Simulation summary

| Compound | Symmetry | System | Functional | Remark | Density of states within about 0.4 eV of the Fermi level [states/eV per atom] |
|---|---|---|---|---|---|
| LiZrSiP | P4/nmm | Cd substituting for Li, 1 in 8 | PBE | - | 0.223 |
| hexagonal ScIrAs | #189 | S on the As site (next to 6 Ir and 3 Sc), 16.7% S substitution | AM05 | - | 0.437 |
| hexagonal CaHgP | #189 | - | PBEsol | - | 0.392 |
| rhombohedral Si2CGe | #160 | neutral missing Ge atom (site 2 of 2), 32 atoms per supercell | GFN1-xTB (tight binding) | doubtful: the average over energy may be far from the value at the Fermi level itself, and can even change the other way | 0.224 |